Simulation summary

1. Si3GeCSn [P1]: r2SCAN (remark: doubtful: it includes the strain energy of another functional's geometry) formation energy referenced to the Cm phases of Si3Ge2Sn and Si3C2Sn -13.17 meV/atom